Calculated properties

[DFT (r2SCAN)] LaPtZn (P63/mmc): formation energy per atom = -0.96 eV/atom
[DFT (LDA)] Li2LaLuTe4 (P2/m) (remark: doubtful): effective mass of electrons = 0.42 m_0
[HSE03] Ga3InBAs5 (R3m): computed VBM–CBM gap = 0.00 eV
[hybrid DFT (HSE06)] La6SbAs3Se2 (C2): average volume per atom = 29.9 Å^3/atom
[DFT (LDA)] B1 magnesium selenide (remark: without LO-TO splitting): top zone-centre optical mode = 202 cm-1
[DFT (r2SCAN)] MnIn2 (P4/mmm): computed VBM–CBM gap = 0.00 eV
[r²SCAN+rVV10] rock salt lead(II) selenide, +4.5% shear strain between [110] and [001] (remark: without LO-TO splitting): top zone-centre optical mode = 53 cm-1; vs measured: unstrained PbSe (Fm-3m): zone-centre TO phonon 44 cm⁻¹ (300 K)
[r²SCAN+D3(BJ)] Mg2SCl2 (P-3m1) (remark: doubtful: two programs disagree under rev-vdW-DF2): phonon thermal conductivity along the c-axis at room temperature = 1.463 W m⁻¹ K⁻¹
[DFT (LDA)] GaAuHf (P-6m2) (remark: doubtful: the cell's symmetry or starting geometry may have kept it from a lower structure): DOS within ~0.4 eV of EF = 0.459 states/eV per atom
[MACE-MPA-0 (machine-learned potential)] Ru2SrS4O2 (C2) (remark: doubtful: it relaxed to a cell whose proportions differ from the given one's by over 8%): formation energy per atom = -0.83 eV/atom
[MS1] PdSrTe (F-43m): average volume per atom = 27.0 Å^3/atom
[PET-MAD-S 1.6 (machine-learned potential)] Cd2BaC3N6 (C2/m): average volume per atom = 15.1 Å^3/atom